First-principles data

[DFT-r2SCAN] hydroxylated monoclinic HfO2(-111), with 2.3 terminal OH, 2.3 bridging OH and 2.3 H2O per nm², recoil ejection of OH from the surface, center-of-mass impulse on OH along the outward normal, with its O atom 0.56 Å below the highest atom and 1 O-Hf bond to the substrate, cell area 1.31 nm², T = 0 K (remark: on a coarse k-mesh that may miss the band edges): calculated energy gap of the slab prior to the recoil event = 4.93 eV
[DFT-r2SCAN] F/Ge(100) at a coverage of 7.8 nm⁻² (substrate initially bare with p(2×2) buckled dimers), recoil ejection of F from the surface, outermost F atom with 1 F-Ge bond to the surface, recoil along the outward surface normal, 1.28 nm² cell, 0 K (remark: on a coarse k-mesh that may miss the band edges): calculated energy gap of the slab prior to the recoil event = 1.45 eV